Computed values

2H-NbS2, germanium-for-sulfur substitution, 25% Ge by r²SCAN+rVV10 -> mean density of states in a window of roughly ±0.4 eV centred on EF 0.489 states/eV per atom
Ti3NbAl2C2 [P3m1], hafnium-for-niobium substitution, 1 in 4 by optB88-vdW -> mean density of states in a window of roughly ±0.4 eV centred on EF 0.412 states/eV per atom